Computed values

| compound | symmetry | case | theory | remark | pair interaction energy (negative = attractive) [eV] |
|---|---|---|---|---|---|
| Hg3Zn5FeSe9 | Cm | near configuration | MS-PBEl | doubtful: it includes the strain energy of another functional's geometry | -0.277 |
| Zr4IrPt7Ag4 | Immm | middle impurity pair | r²SCAN | doubtful | 0.005 |
| Ga7CuTe9 | P1 | far pair | PBEsol | doubtful: the cells may differ in a second way, such as a distortion that only some of them made, so their differences needn't come from the stated change | -1.562 |
| Al12GeP7As2Sb2 | P1 | near configuration | HSE06 | doubtful: it includes the strain energy of another functional's geometry | -0.551 |
| Ta2Mo2Si2BC5 | P3m1 | widely separated impurity pair | rSCAN | doubtful: it includes the strain energy of another functional's geometry | 0.272 |
| ordered YHfZn1.75Cd0.25 | C2/m | widely separated impurity pair | HSE06 | doubtful: it includes the strain energy of another functional's geometry | -0.007 |
| Mn4BeSn7 | Cm | close pair | HSE06 | doubtful: it includes the strain energy of another functional's geometry | -0.183 |
| Mn6Cu5AuGa6 | C2/m | close pair | r²SCAN | doubtful | -0.086 |
| Ti13Mo13Si2C24 | P1 | middle impurity pair | PET-MAD-S 1.6 (machine-learned potential) | - | -0.409 |
| Ti4Si2CdSb5 | C2 | near configuration | HSE03+SOC | doubtful: it includes the strain energy of another functional's geometry | 0.317 |
| ZnIn6P5As2 | C2 | middle impurity pair | LDA | doubtful: it includes the strain energy of another functional's geometry | 0.066 |
| Ir13AuRh2 | Pmma | middle pair | HSE06 | doubtful: it includes the strain energy of another functional's geometry | 0.034 |